Calculated properties

PBEsol+DMFT at 600 K with a fixed double counting run on Co3GaSn2 [P6/mmm] finished: percentage of magnetic-ion-derived states at the poorer edge of the DMFT gap E_g, reported as 0 if E_g is zero or set by a wide band = 0.00 %